Computed values

## monoclinic Co$_{2}$GaGe(100) surface [P2$_{1}$, no. 4]
DFT-r2SCAN results
adsorption energy of whole H2 in r2SCAN: -0.54 eV

## orthorhombic LaGaO3 [Pnma], (010) surface
DFT-r2SCAN results
adsorption energy of whole H2 in r2SCAN: -0.12 eV